Simulation summary

r²SCAN run on Sr₃V₂H₂O₅ in Immm finished: mean on site force constant (Sr) = 118 N/m, mean on site force constant (V) = 289 N/m, mean on site force constant (O) = 160 N/m, mean on site force constant (H) = 78 N/m
r²SCAN run on Zr3Zn3N in Fd-3m finished: mean on site force constant (Zr) = 168 N/m, mean on site force constant (Zn) = 97 N/m, mean on site force constant (N) = 184 N/m
r²SCAN run on TaRhGe in F4̄3m finished: mean on site force constant (Ta) = 257 N/m, mean on site force constant (Rh) = 263 N/m, mean on site force constant (Ge) = 164 N/m
r²SCAN run on ZnPtO₃ in R3̄ finished: mean on site force constant (Zn) = 135 N/m, mean on site force constant (Pt) = 687 N/m, mean on site force constant (O) = 245 N/m
r²SCAN+U run on Cr2TiO4 in I41/amd finished: mean on site force constant (Cr) = 218 N/m, mean on site force constant (Ti) = 503 N/m, mean on site force constant (O) = 212 N/m
r²SCAN+rVV10 run on K₂MnTe₂ in Ibam finished: mean on site force constant (K) = 27 N/m, mean on site force constant (Mn) = 90 N/m, mean on site force constant (Te) = 71 N/m
r²SCAN+U run on AlVMoO₆ in P4₂nm finished: mean on site force constant (Al) = 267 N/m, mean on site force constant (V) = 316 N/m, mean on site force constant (Mo) = 455 N/m, mean on site force constant (O) = 238 N/m
r²SCAN+rVV10 run on SrYAgTe₃ in Pnma finished: mean on site force constant (Ag) = 47 N/m, mean on site force constant (Sr) = 54 N/m, mean on site force constant (Y) = 101 N/m, mean on site force constant (Te) = 84 N/m